DFT results

Formula; Space group; System; Functional; Conduction-band effective mass [m0]
PbSe; -; two-dimensional structure, +1.2% biaxial strain in its plane; optB88-vdW; 0.13
ordered KBr0.5I0.5; P4/mmm, No. 123; -; PBE; 0.33